Simulation summary

Al8 P7 Sb1 (Cm) / SevenNet-0 (machine-learned potential) / bulk modulus B: 82 GPa
S3 Sn4 Te1 (Pm-3m) / PET-OMat-S (machine-learned potential) / bulk modulus B: 53 GPa